Computed values

One impact of a neutral 25 eV Ne atom on p(2×2)-reconstructed clean Si(100) with buckled dimers (at normal incidence, aiming point 0.1 Å from the highest Si atom, line of incidence 0.10 Å from surface Si and 1.82 Å from Si at a depth of 1.4 Å, substrate at 0 K, depths relative to the highest substrate atom, positive into the substrate) was studied in r2SCAN molecular dynamics (remark: one trajectory, not a mean), where its instantaneous slab kinetic energy (t = 0.8 fs) equals 0.00 eV, its instantaneous slab kinetic energy (t = 5.1 fs) equals 0.00 eV, its instantaneous slab kinetic energy (t = 9.3 fs) equals 0.02 eV, its instantaneous slab kinetic energy (t = 13.8 fs) equals 0.53 eV, its instantaneous slab kinetic energy (t = 17.1 fs) equals 5.65 eV and its instantaneous slab kinetic energy (t = 29.6 fs) equals 21.73 eV.
Within r2SCAN molecular dynamics, one impact of a neutral 5 eV H atom on structurally rearranged model of a-Si3N4 with F and NH species (perpendicular incidence, path 1.77 Å from H lying 0.7 Å above the top and 1.30 Å from N lying at the top itself, slab temperature 0 K, depths referenced to the highest host atom, positive downward) (remark: one trajectory, not a mean; a learned potential made the glass) is found to have an instantaneous slab kinetic energy (t = 77.5 fs) of 0.34 eV.
One impact of a neutral 15 eV Ar atom on bare TiN(100) (incident along the normal, aimed at a point 0.1 Å from the highest Ti atom, on a line that passes 0.10 Å from Ti 0.2 Å below the top and 0.10 Å from N 2.2 Å below the top, slab at 0 K, depths below the host's highest atom, negative above it) was studied in r2SCAN molecular dynamics (remark: one trajectory, not a mean), where its instantaneous slab kinetic energy (t = 59.7 fs) equals 3.42 eV, its instantaneous slab kinetic energy (t = 79.3 fs) equals 6.48 eV, its instantaneous slab kinetic energy (t = 99 fs) equals 6.41 eV, its instantaneous slab kinetic energy (t = 115.8 fs) equals 5.70 eV, its instantaneous slab kinetic energy (t = 132.6 fs) equals 5.13 eV and its instantaneous slab kinetic energy (t = 152.3 fs) equals 4.99 eV.
One impact of a neutral 25 eV Xe atom on amorphous SiO2 surface with a free OH density of 1.4 nm⁻² (perpendicular impact on a slab at 0 K, lateral offsets of 0.34 Å from O lying 0.6 Å below the uppermost host atom and 1.46 Å from Si lying 1.2 Å below it, depth negative above that atom) was studied in r2SCAN molecular dynamics (remark: the total energy wasn't well conserved; one trajectory, not a mean; a learned potential made the glass), where its instantaneous slab kinetic energy (t = 1.3 fs) equals 0.00 eV, its instantaneous slab kinetic energy (t = 11.8 fs) equals 0.01 eV, its instantaneous slab kinetic energy (t = 22.3 fs) equals 0.07 eV, its instantaneous slab kinetic energy (t = 34.3 fs) equals 1.66 eV, its instantaneous slab kinetic energy (t = 37.3 fs) equals 2.67 eV and its instantaneous slab kinetic energy (t = 47.8 fs) equals 4.98 eV.
Within r2SCAN molecular dynamics, one impact of a neutral 25 eV Ar atom on free monolayer of h-BN (incident along the normal, aimed at a point 0.1 Å from the highest B atom, on a line that passes 0.10 Å from B at the top and 1.38 Å from N at the top, slab at 0 K, depths below the host's highest atom, negative above it) (remark: one trajectory, not a mean) is found to have an instantaneous slab kinetic energy (t = 72.9 fs) of 14.76 eV, an instantaneous slab kinetic energy (t = 107.4 fs) of 10.61 eV, an instantaneous slab kinetic energy (t = 149.3 fs) of 12.87 eV and an instantaneous slab kinetic energy (t = 191.2 fs) of 10.61 eV.
One impact of a neutral 25 eV Ar atom on hydroxylated m-HfO2 (-111) bearing 2.3 on-top and 2.3 bridge-bonded OH/nm², after replacement of OH by Cl at 3.1/nm² (normal incidence (θ = 0°), target point 0.1 Å from the highest Hf atom, passing 1.87 Å from O at top level and 0.10 Å from Hf 1.0 Å beneath the top, slab held at 0 K, depth below the uppermost host atom (negative values above it)) was studied in r2SCAN molecular dynamics (remark: the total energy wasn't well conserved; one trajectory, not a mean), where its instantaneous slab kinetic energy (t = 519.5 fs) equals 3.98 eV.
Within r2SCAN molecular dynamics, one impact of a neutral 15 eV Ar atom on (2×1)-O phase on Mo(110), with half a monolayer of O in threefold hollow sites (normal incidence, aimed 0.1 Å from the highest Mo atom, on a line passing 1.77 Å from O 1.1 Å above the top and 1.78 Å from O 1.1 Å above the top, slab at 0 K, depth measured below the host's highest atom, negative above it) (remark: one trajectory, not a mean) is found to have an instantaneous slab kinetic energy (t = 64.5 fs) of 3.59 eV, an instantaneous slab kinetic energy (t = 77.2 fs) of 3.39 eV, an instantaneous slab kinetic energy (t = 89.8 fs) of 3.68 eV, an instantaneous slab kinetic energy (t = 115 fs) of 2.40 eV, an instantaneous slab kinetic energy (t = 127.5 fs) of 2.66 eV and an instantaneous slab kinetic energy (t = 167.8 fs) of 4.11 eV.
One impact of a neutral 25 eV Ar atom on amorphous InGaZnO4 (bare surface) (incidence angle 0° from the normal, aiming point displaced 0.1 Å from the centre of the widest gap between the outermost atoms, closest approach of the incident line 1.13 Å to O 1.8 Å down and 1.83 Å to Zn 2.4 Å down from the top, substrate temperature 0 K, depths taken below the uppermost host atom, with negative values above it) was studied in r2SCAN molecular dynamics (remark: the total energy wasn't well conserved; one trajectory, not a mean; a learned potential made the glass), where its instantaneous slab kinetic energy (t = 43.9 fs) equals 6.81 eV, its instantaneous slab kinetic energy (t = 53 fs) equals 5.84 eV, its instantaneous slab kinetic energy (t = 74.9 fs) equals 10.29 eV, its instantaneous slab kinetic energy (t = 110.2 fs) equals 10.36 eV, its instantaneous slab kinetic energy (t = 193.8 fs) equals 8.68 eV and its instantaneous slab kinetic energy (t = 298 fs) equals 7.73 eV.